[r2SCAN] In5 Pt2 Ti4 [P2/m, No. 10]: Vzz(Pt) = -18.0 ×10²¹ V/m², asymmetry parameter of the electric field gradient at Pt = 0.70
[r2SCAN] S6 Ta3 Ti1 [P6322, No. 182]: Vzz(Ti) = 5.10 ×10²¹ V/m², asymmetry parameter of the electric field gradient at Ti = 0.59, Ti NQCC (absolute value) = 30.5 MHz, max. NQR freq. (Ti) = 6.29 MHz, Vzz(S) = 2.24 ×10²¹ V/m², asymmetry parameter of the electric field gradient at S = 0.17